| Crystal | Symmetry | Method | Result |
|---|---|---|---|
| TaAu2Zn | P4/mmm | r2SCAN | mean Bader effective charge Q$_B$ of Ta 1.17 e; mean Bader effective charge Q$_B$ of Au -0.85 e; mean Bader effective charge Q$_B$ of Zn 0.52 e |
| Pb$_4$As$_2$S$_6$ICl | Pmn2$_1$ | r2SCAN+rVV10 | mean Bader effective charge Q$_B$ of Pb 1.12 e; mean Bader effective charge Q$_B$ of As 0.80 e; mean Bader effective charge Q$_B$ of S -0.80 e; mean Bader effective charge Q$_B$ of I -0.52 e; mean Bader effective charge Q$_B$ of Cl -0.71 e |
| PaAgSe$_3$ | C2/m | r2SCAN+rVV10 | mean Bader effective charge Q$_B$ of Ag 0.39 e; mean Bader effective charge Q$_B$ of Pa 2.13 e; mean Bader effective charge Q$_B$ of Se -0.84 e |
| Ru$_4$NiZr$_5$ | P4/mmm | r2SCAN | mean Bader effective charge Q$_B$ of Zr 1.51 e; mean Bader effective charge Q$_B$ of Ni -1.29 e; mean Bader effective charge Q$_B$ of Ru -1.57 e |
| HfCdRbF$_7$ | Cmcm | r2SCAN | mean Bader effective charge Q$_B$ of Rb 0.93 e; mean Bader effective charge Q$_B$ of Cd 1.55 e; mean Bader effective charge Q$_B$ of Hf 2.92 e; mean Bader effective charge Q$_B$ of F -0.77 e |
| IrAl3 | P63/mmc | r2SCAN | mean Bader effective charge Q$_B$ of Ir -5.81 e; mean Bader effective charge Q$_B$ of Al 1.94 e |
| FeSc$_6$P$_2$ | Pmc2$_1$ | r2SCAN | mean Bader effective charge Q$_B$ of Sc 1.28 e; mean Bader effective charge Q$_B$ of Fe -3.22 e; mean Bader effective charge Q$_B$ of P -2.23 e |
| Cu$_3$FeSc$_4$ | P4/mmm | r2SCAN | mean Bader effective charge Q$_B$ of Sc 1.45 e; mean Bader effective charge Q$_B$ of Fe -1.46 e; mean Bader effective charge Q$_B$ of Cu -1.45 e |
| InYPb$_2$S$_5$ | Cmc2$_1$ | r2SCAN+rVV10 | mean Bader effective charge Q$_B$ of Pb 1.11 e; mean Bader effective charge Q$_B$ of Y 2.02 e; mean Bader effective charge Q$_B$ of In 1.31 e; mean Bader effective charge Q$_B$ of S -1.11 e |
| GaHfGe | Cmcm | r2SCAN | mean Bader effective charge Q$_B$ of Hf 1.40 e; mean Bader effective charge Q$_B$ of Ga -0.39 e; mean Bader effective charge Q$_B$ of Ge -1.02 e |
| AlFe$_2$La$_2$ | P4/mbm | r2SCAN | mean Bader effective charge Q$_B$ of La 1.06 e; mean Bader effective charge Q$_B$ of Fe -0.80 e; mean Bader effective charge Q$_B$ of Al -0.52 e |
| HfZr2Au4Sn4 | I-42m | r2SCAN | mean Bader effective charge Q$_B$ of Hf 1.80 e; mean Bader effective charge Q$_B$ of Zr 1.70 e; mean Bader effective charge Q$_B$ of Au -1.50 e; mean Bader effective charge Q$_B$ of Sn 0.20 e |
| black phosphorus (P) | - | r2SCAN+rVV10 | mean Bader effective charge Q$_B$ of P 0.00 e |
| C$_5$H$_5$BF$_4$KNO | Pbcm | r2SCAN+rVV10 | mean Bader effective charge Q$_B$ of F -0.82 e |
| Ba3Pb2(BO3)3Cl | C2221 | r2SCAN | mean Bader effective charge Q$_B$ of Ba 1.64 e; mean Bader effective charge Q$_B$ of Pb 1.37 e; mean Bader effective charge Q$_B$ of B 2.39 e; mean Bader effective charge Q$_B$ of O -1.56 e; mean Bader effective charge Q$_B$ of Cl -0.79 e |
| Ca$_8$SbAs$_5$ | I$\bar{4}$ | r2SCAN+rVV10 | mean Bader effective charge Q$_B$ of Ca 1.39 e; mean Bader effective charge Q$_B$ of Sb -1.68 e; mean Bader effective charge Q$_B$ of As -1.89 e |